DFT results

GGA-PBE gives N substituting for O (site 1 of 5) in Mg2B2O5 [P-1] (5% N) a lattice constant a of 3.174 Å, a lattice constant b of 6.232 Å, a cell parameter along the c axis of 9.281 Å, an average nearest-neighbor distance at the doped site of 1.411 Å and a volume change per atom of 0.797 %.

GGA-PBEsol gives a substitutional gallium impurity at the silicon site (next to 3 Hf, 2 Si and 4 Zr) in ordered Zr0.5Hf0.5Si [P21/m] (1 in 16) a lattice constant a of 5.253 Å, a lattice constant b of 3.763 Å, a cell parameter along the c axis of 6.906 Å, a doped-site bond distance d_avg, averaged over the 9 nearest neighbours of 2.716 Å and a volume change per atom of 0.499 %.

GGA-PBEsol gives K2TiWO6 [Amm2] a lattice constant a of 7.856 Å, a lattice constant b of 5.585 Å and a cell parameter along the c axis of 5.608 Å.

GGA-PBE gives cubic niobium carbide a lattice constant a of 4.487 Å, a crystallographic density Dx of 7.714 g/cc, an avg. NN distance rNN of 2.244 Å and a minimum interatomic distance of 2.244 Å. Experimentally, it has a = 4.47 Å (face centered cubic) and a density of 7.8 g/cm³ (298 K).